Computed values

Task: estimate the r²SCAN result for Mn4AuGaC2 (space group P-6m2).
Answer: real part ε1 of the complex permittivity for 633 nm light 1.6 and ε″(633 nm) 25

Task: estimate the r²SCAN result for tetragonal Rh₄Ir (space group I4/m).
Answer: real part ε1 of the complex permittivity for 633 nm light -36 and ε″(633 nm) 36